rhombohedral Ta2LiNaO6 in R32, No. 155 was studied in SevenNet-l3i5 (machine-learned potential), where its volume equals 11.6 Å³/atom. Within DFT-PBEsol, trigonal SnLi2O2 in P-3m1, No. 164 is found to have a mean electron effective mass of 0.52 m_e. Ge2S3Se in P3m1 was studied in MACE-MPA-0+D3(BJ) (machine-learned potential) (remark: doubtful: the cell is unstable against strain in DFT), where its shear modulus (Hill average) equals 18.35 GPa, its Young's modulus (Hill average) equals 47.74 GPa, its elastic constant C11 equals 135.7 GPa, its elastic constant C12 equals 56.41 GPa, its elastic constant C13 equals 10.71 GPa and its elastic constant C33 equals 33.52 GPa. A two-dimensional (2D) nanosheet of InSe (indium monoselenide) (-1% biaxial strain in its plane) was studied in DFT-HSE06, where its theoretical smallest direct gap equals 2.413 eV.